PBEsol + Boltzmann transport predicts that θ-CuAl2(110) (Al-term.) + 1 Ti(ads) per cell (cut with its top layer 1.35 Å above the next (Al) layer, termination variant 1, 163 Å² surface cell) (remark: the same calculation in r2SCAN missed its lab check on pure metals) has a fraction of drift momentum lost in surface scattering, 1 - p (0 if specular) of 0.553, a ⟨Δρ·d⟩ per surface, average over current directions, thick film of 6.90 μΩ cm nm, a Δρ·d per surface, thick-film limit, I ∥ [001] of 6.02 μΩ cm nm, a Δρ·d per surface, thick-film limit, I ∥ [1-10] of 7.80 μΩ cm nm, a cross section for diffuse scattering per defect of 28.8 Å² and an increase in ρt over the clean surface, normalized to 1 defect per nm² of 3.60 μΩ cm nm.